crystal & system & theory & remark & result \\
\hline
one Ne atom on free-standing graphene with a 21.8° tilt boundary of pentagons and heptagons & - & transition-state theory on r2SCAN+rVV10 & not checked against measurements; rough, by a factor of ten or more; no tunnelling & log10(k/s⁻¹) for crossing the permeation barrier, per pore, from the gas at 1 bar and 25 °C -213.1; log10 of the frequency factor in s⁻¹ for passage through a single pore from the gas at 1 bar, 25 °C 4.4; log10(k/s⁻¹) for crossing the permeation barrier, per pore, from the gas at 1 bar and 400 °C -91.3; log10 of the frequency factor in s⁻¹ for passage through a single pore from the gas at 1 bar, 400 °C 5.0 \\
one helium atom on suspended graphene containing a single carbon vacancy & - & transition-state theory on r2SCAN+rVV10 & not checked against measurements; assumes that the spin changes freely; rough, by a factor of ten or more; no tunnelling & log10(k/s⁻¹) for crossing the permeation barrier, per pore, from the gas at 1 bar and 25 °C -55.3; log10 of the frequency factor in s⁻¹ for passage through a single pore from the gas at 1 bar, 25 °C 4.9; log10(k/s⁻¹) for crossing the permeation barrier, per pore, from the gas at 1 bar and 400 °C -20.8; log10 of the frequency factor in s⁻¹ for passage through a single pore from the gas at 1 bar, 400 °C 5.8 \\
atomic argon (one atom) on free-standing perfect graphene & - & transition-state theory on RPBE-D3(0) on r2SCAN+rVV10 geometries & not checked against measurements; bonds of the sheet break open; rough, by a factor of ten or more; no tunnelling & log10(k/s⁻¹) for crossing the permeation barrier, per pore, from the gas at 1 bar and 25 °C -296.9; log10(k/s⁻¹) for crossing the permeation barrier, per pore, from the gas at 1 bar and 400 °C -128.3 \\
one N2 molecule on freestanding O-doped porous graphene (pore of one missing six-atom ring, 6 substitutional O atoms at the rim) & - & transition-state theory on rev-vdW-DF2 on r2SCAN+rVV10 geometries & not checked against measurements; rough, by a factor of ten or more; no tunnelling & log10(k/s⁻¹) for crossing the permeation barrier, per pore, from the gas at 1 bar and 25 °C 1.9; log10(k/s⁻¹) for crossing the permeation barrier, per pore, from the gas at 1 bar and 400 °C 4.0 \\
one N2 molecule on free-standing monolayer h-BN with a triangular nine-atom hole (six B and three N) whose 9 rim atoms each carry one H & - & transition-state theory on HSE06-D3(BJ) on r2SCAN+rVV10 geometries & not checked against measurements; a lower path may be missing; rough, by a factor of ten or more; no tunnelling & log10(k/s⁻¹) for crossing the permeation barrier, per pore, from the gas at 1 bar and 25 °C 4.6; log10(k/s⁻¹) for crossing the permeation barrier, per pore, from the gas at 1 bar and 400 °C 6.0 \\
one Kr atom on free-standing monolayer h-BN with a triangular nine-atom hole (six B and three N) whose 9 rim atoms each carry one H & - & transition-state theory on RPBE-D3(0) on r2SCAN+rVV10 geometries & not checked against measurements; rough, by a factor of ten or more; no tunnelling & log10(k/s⁻¹) for crossing the permeation barrier, per pore, from the gas at 1 bar and 25 °C 3.7; log10(k/s⁻¹) for crossing the permeation barrier, per pore, from the gas at 1 bar and 400 °C 5.2 \\
one Ar atom on free-standing monolayer h-BN with a divacancy & - & transition-state theory on rev-vdW-DF2 on r2SCAN+rVV10 geometries & not checked against measurements; bonds of the sheet break open; rough, by a factor of ten or more; no tunnelling & log10(k/s⁻¹) for crossing the permeation barrier, per pore, from the gas at 1 bar and 25 °C -45.7; log10(k/s⁻¹) for crossing the permeation barrier, per pore, from the gas at 1 bar and 400 °C -17.1 \\
one He atom on free-standing monolayer h-BN with a ten-atom hole (two fused rings) whose 8 rim atoms each carry one H & the relaxed defect's two sides differ, and one is called the upper & transition-state theory on RPBE-D3(0) on r2SCAN+rVV10 geometries & not checked against measurements; rough, by a factor of ten or more; no tunnelling & log10(k/s⁻¹) for crossing the permeation barrier, per pore, from the gas at 1 bar and 25 °C 8.1; log10(k/s⁻¹) for crossing the permeation barrier, per pore, from the gas at 1 bar and 400 °C 8.0 \\